First-principles data

DFT-r2SCAN predicts that a carbon substitutional paired with the sodium interstitial (C_Si–Naᵢ) in elemental silicon (μ_tot(q = 0) = 1 μB, μ_tot(q = -1) = 0 μB) (remark: one charge is never the lowest (negative U); the pair isn't bound at some charges; such values missed their lab check) has an emission width at 0 K (hole capture at charge -1) of 0.10 eV. DFT-r2SCAN gives substitutional sulfur on the carbon site paired with the carbon self-interstitial (S_C–Cᵢ) in 4H-carborundum (at a hexagonal (h) C lattice site, total spin moment 1 μB in the +1 charge state and 0 μB in the 0 charge state, a metastable rather than ground state in the +1 charge state) (remark: it has rearranged away from the named sites; such values missed their lab check) an emission width at 0 K (electron capture at charge +1) of 0.39 eV. DFT-r2SCAN gives substitutional titanium on the hafnium site paired with the nitrogen interstitial (Ti_Hf–Nᵢ) in m-hafnium dioxide (total magnetic moment 0 μB for q = +1 and 1 μB for q = 0, metastable configuration at q = 0) (remark: one charge is never the lowest (negative U); the host also self-traps holes; such values missed their lab check) an emission width at 0 K (hole capture at charge 0) of 0.52 eV. DFT-r2SCAN gives S on O's site next to interstitial Li in α-quartz SiO2 [P3221] (net spin 1 μB at charge 0 and 0 μB at charge -1) (remark: one charge is never the lowest (negative U); such values missed their lab check) an emission width at 0 K (hole capture at charge -1) of 0.57 eV. HISS gives substitutional cadmium on the gallium site paired with substitutional cadmium on the gallium site (CdGa–CdGa) in gallium mononitride (μ_tot(q = 0) = 2 μB, μ_tot(q = -1) = 1 μB) (remark: such values missed their lab check) an emission width at 0 K (electron capture at charge 0) of 0.41 eV. DFT-HSE06 gives substitutional zirconium on the gallium site paired with an oxygen vacancy (ZrGa–VO) in β-gallia (on a 6-coordinated Ga (⟨Ga–O⟩ = 2.00 Å) and a 4-coordinated O (⟨O–Ga⟩ = 2.01 Å), M = 1 μB (q = +2) and 0 μB (q = +1), metastable structure at q = +2, +1) (remark: one charge is never the lowest (negative U); the pair isn't bound at some charges; the host also self-traps holes; such values missed their lab check) an emission width at 0 K (hole capture at charge +1) of 0.50 eV. DD-r2SCAN gives an aluminum vacancy paired with a nitrogen vacancy (VAl–VN) in aluminium nitride (μ_tot(q = -1) = 1 μB, μ_tot(q = -2) = 0 μB) (remark: such values missed their lab check) an emission width at 0 K (electron capture at charge -1) of 0.59 eV. DD-r2SCAN predicts that substitutional magnesium on the silicon site paired with silicon on the nitrogen site (MgSi–SiN) in β-trisilicon tetranitride (N site, CN = 3 (Si), d_avg = 1.73 Å, M = 0 μB (q = +1), 1 μB (q = 0)) (remark: such values missed their lab check) has an emission width at 0 K (electron capture at charge +1) of 0.57 eV and an emission width at 0 K (hole capture at charge 0) of 0.55 eV. DFT-HSE06 predicts that substitutional silver on the zirconium site (AgZr) in m-zirconium oxide (μ_tot(q = -2) = 1 μB, μ_tot(q = -3) = 0 μB) (remark: such values missed their lab check) has an emission width at 0 K (electron capture at charge -2) of 0.47 eV. HISS predicts that substitutional scandium on the magnesium site (ScMg) in magnesium monoxide (μ_tot(q = +1) = 0 μB, μ_tot(q = 0) = 1 μB) (remark: such values missed their lab check) has an emission width at 0 K (hole capture at charge 0) of 0.77 eV. HISS gives substitutional iron on the yttrium site (FeY) in cubic yttrium(III) oxide (Y site, CN = 6 (O), d_avg = 2.28 Å, M = 4 μB (q = +1), 5 μB (q = 0)) (remark: such values missed their lab check) an emission width at 0 K (electron capture at charge +1) of 0.68 eV.